Computed values

## Ta₂MoN₃ (P6̄2m, hexagonal)
PET-OMAD-S (machine-learned potential) results
energy of formation: -1.1 eV per atom

## Y2GaTe (Cmcm)
MS-PBEl results
remark: doubtful: it includes the strain energy of another functional's geometry
energy of formation: -1.1 eV per atom

## Sr₂Y₂Cu₂SeSTe₄ (Amm2, orthorhombic)
DFT (r2SCAN) results
energy of formation: -1.6 eV per atom

## Sc₂NbZn (P4/mmm, tetragonal)
DFT (r2SCAN) results
energy of formation: -0.1 eV per atom

## SrAs₂O₆ (P6₃/mcm, hexagonal)
MS-PBEl results
remark: doubtful: it includes the strain energy of another functional's geometry
energy of formation: -1.7 eV per atom

## Zn₃PbSe₄ (Pm3̄m, cubic)
DFT (LDA) results
energy of formation: -0.3 eV per atom

## HfTiSi (P6̄2m, hexagonal)
rev-vdW-DF2 results
remark: doubtful: it includes the strain energy of another functional's geometry
energy of formation: -0.8 eV per atom

## PdNb₂Te₆ (C2/m, monoclinic), nanosheet, 1L
optB88-vdW results
energy of formation: -0.3 eV per atom